Calculated properties

Formula  Symmetry  Case  Method  Result
MgAgAs-type ErPdSb  -  substitutional Au on the Pd site, substitution level 1/8  DFT-PBEsol  DOS within ~0.4 eV of EF 1.784 states/eV per atom; DOS spin polarization near EF -87.09 %; total spin magnetic moment of the cell 21.56 μB; maximum atom-resolved spin moment 2.625 μB
trigonal PtAg(10-11) slab  P-3m1  9.3-Å-thick slab  DFT-HSE06  DOS within ~0.2 eV of EF 0.557 states/eV per atom
Ba2SrCaO4  P2/m  neutral Ba vacancy (site 1 of 2), 32-atom cell, from the pure elements  DFT-r2SCAN  E_f 6.51 eV
trigonal In2Al2P3As(11-20) slab  P3m1  4.0-Å-thick slab  sX-LDA  computed band gap Eg 2.39 eV
rhombohedral Ba2PrSbO6  R-3  neutral Pr vacancy, 40 atoms per supercell  PBEsol+U  total spin magnetic moment of the cell 3 μB; maximum atom-resolved spin moment 1.078 μB
rhombohedral Ge7Si5C2  R3m  -  GFN1-xTB (tight binding)  DOS within ~0.4 eV of EF 0.108 states/eV per atom
triclinic Cu2ZnSnSSe3  P1  substitutional Pb on the Sn site, substitution level 1/4  HSE12  computed HOMO-LUMO gap 0.689 eV
monoclinic LaIn3Bi2(001) slab  C2/c  13.8-Å-thick slab  DFT-r2SCAN  work function 4.09 eV